Computed values

Formula  Space group  System  Functional  CBM depth below vacuum [eV]
Li3CuCl4  R3m  (11-20) surface, 5.7 Å film  r2SCAN  2.21
(0 0 1) monoclinic ZrSi₂O₆ surface  C2/c, monoclinic  film thickness 10.2 Å  HSE06  2.29